crystal	space group	case	functional	remark	result
1T-MoS₂	-	at a pressure of 4 GPa	v2-sregTM	-	electronic DOS in a window of about ±0.2 eV centered on the Fermi energy 0.409 states/eV per atom; Fermi velocity averaged over the Fermi surface 4.043 10⁵ m/s
WC-type ZrTe	-	+2.4% [11-20] uniaxial strain	r²SCAN-L	-	electronic DOS in a window of about ±0.2 eV centered on the Fermi energy 0.160 states/eV per atom; Fermi velocity averaged over the Fermi surface 2.833 10⁵ m/s; E_strain 3.640 meV per atom; tension-positive uniaxial stress 2.083 GPa
NbRu2Al	P4/mmm	-1.5% biaxial strain in the (100) plane, other dimensions held	GGA-PBEsol	-	electronic DOS in a window of about ±0.2 eV centered on the Fermi energy 0.308 states/eV per atom; Fermi velocity averaged over the Fermi surface 4.615 10⁵ m/s; E_strain 12.58 meV per atom; direction-averaged in-plane stress σ_ip (positive for tension) -9.091 GPa
GdCuSi	P4/nmm	-	r²SCAN	-	electronic DOS in a window of about ±0.2 eV centered on the Fermi energy 0.328 states/eV per atom; DOS spin polarization near E_F 8.94 %; largest single-site spin moment (m_max) 6.888 Bohr magnetons
Co3Al2	P4/mmm	+1.5% biaxial strain in the (001) plane, other dimensions held	rSCAN	-	electronic DOS in a window of about ±0.2 eV centered on the Fermi energy 0.550 states/eV per atom; DOS spin polarization near E_F -30.20 %; largest single-site spin moment (m_max) 2.089 Bohr magnetons
FeSe	P6₃/mmc	-	TM	not the ground state	electronic DOS in a window of about ±0.2 eV centered on the Fermi energy 0.852 states/eV per atom; Fermi velocity averaged over the Fermi surface 3.546 10⁵ m/s; DOS spin polarization near E_F -48.37 %; largest single-site spin moment (m_max) 2.786 Bohr magnetons
Al₂TaC₂	Immm	-	HSE	-	electronic DOS in a window of about ±0.2 eV centered on the Fermi energy 0.246 states/eV per atom
YFe₂GeP	I4mm	-2.4% [110] uniaxial strain	TPSS	-	electronic DOS in a window of about ±0.2 eV centered on the Fermi energy 0.600 states/eV per atom
PtAg₃	Pm-3m	-	optB86b-vdW	-	electronic DOS in a window of about ±0.2 eV centered on the Fermi energy 0.283 states/eV per atom; Fermi velocity averaged over the Fermi surface 8.506 10⁵ m/s
A15 Nb₃Pt	Pm-3n	-	LDA	-	electronic DOS in a window of about ±0.2 eV centered on the Fermi energy 1.303 states/eV per atom
ZrTiSi	P-62m	-	LDA	-	electronic DOS in a window of about ±0.2 eV centered on the Fermi energy 0.714 states/eV per atom
Ru₃Ga₂B₂	Cmmm	+2.4% [001] uniaxial strain	r²SCAN+SOC	-	electronic DOS in a window of about ±0.2 eV centered on the Fermi energy 0.501 states/eV per atom
LaNbP2	R-3m	-	HSE	-	electronic DOS in a window of about ±0.2 eV centered on the Fermi energy 0.284 states/eV per atom; Fermi velocity averaged over the Fermi surface 5.125 10⁵ m/s
MgLaNi₂Sb₂	P-3m1	lattice parameters set to MgLaNi₂As₂ values	AM05	-	electronic DOS in a window of about ±0.2 eV centered on the Fermi energy 0.479 states/eV per atom
Si₅Ge₃C₂	Cm	at a pressure of 3 GPa	LDA	-	electronic DOS in a window of about ±0.2 eV centered on the Fermi energy 0.069 states/eV per atom
Mn₂Al₃Ga₃	C222	(001)-plane biaxial strain: -2.4%	HSE	-	electronic DOS in a window of about ±0.2 eV centered on the Fermi energy 0.360 states/eV per atom; DOS spin polarization near E_F -23.56 %; largest single-site spin moment (m_max) 3.995 Bohr magnetons
Sc₂Ag₂Cu₂CdIn	P-4m2	-	r²SCAN+SOC	-	electronic DOS in a window of about ±0.2 eV centered on the Fermi energy 0.486 states/eV per atom
Ba₂Zn₇Cd	P-4m2	+2% [110] uniaxial strain	rSCAN	-	electronic DOS in a window of about ±0.2 eV centered on the Fermi energy 0.653 states/eV per atom
Ta5Hf3	P4/mmm	-	LAK	-	electronic DOS in a window of about ±0.2 eV centered on the Fermi energy 1.327 states/eV per atom
TiPt₂Al	Fm-3m	-	GGA-PBEsol	-	electronic DOS in a window of about ±0.2 eV centered on the Fermi energy 0.841 states/eV per atom; Fermi velocity averaged over the Fermi surface 3.857 10⁵ m/s
Ga4Bi2SeS	I-4m2	-	rev-vdW-DF2	-	electronic DOS in a window of about ±0.2 eV centered on the Fermi energy 0.322 states/eV per atom
Ta₅Mn₄Ni	P4/mmm	at a pressure of 4 GPa	LDA	-	electronic DOS in a window of about ±0.2 eV centered on the Fermi energy 0.590 states/eV per atom
ScCuO₃	R-3c	-	WC	-	electronic DOS in a window of about ±0.2 eV centered on the Fermi energy 0.258 states/eV per atom
MoNiAg₂Al₆	Amm2	-3% [100] uniaxial strain	HSE	-	electronic DOS in a window of about ±0.2 eV centered on the Fermi energy 0.224 states/eV per atom; E_strain 6.291 meV per atom; tension-positive uniaxial stress -4.205 GPa